When MnSc5 (C2/m) is calculated with DFT (r2SCAN), the density of states at the Fermi level is 0.82 per eV per atom.

When YbNiSn (Pnma) is calculated with DFT (r2SCAN), the worst-axis ρ_0λ is 27.1 ×10⁻¹⁶ Ω m².

We ran DFT (r2SCAN) on HgCuF4 (I4/mcm) and found that its theoretical band-gap energy is 1.78 eV.

When Pd8CrMo2 (C2/m) is calculated with DFT (r2SCAN), the Mo 4d PDOS at E_F (states/eV/Mo atom) is 1.29, the Cr 3d PDOS at E_F (states/eV/Cr atom) is 0.88 and the Pd 4d PDOS at E_F (states/eV/Pd atom) is 0.49.